Simulation summary

According to LDA, the (110) surface of TiTaRe2 (Fm-3m) (8.9 Å film) has a density of states within about 0.2 eV of the Fermi level of 0.872 states/eV per atom.

At the PBE+D3(BJ) level, an ultrathin sheet of NbSeTe (P6₃mc) (2 ML) shows a density of states within about 0.2 eV of the Fermi level of 1.025 states/eV per atom.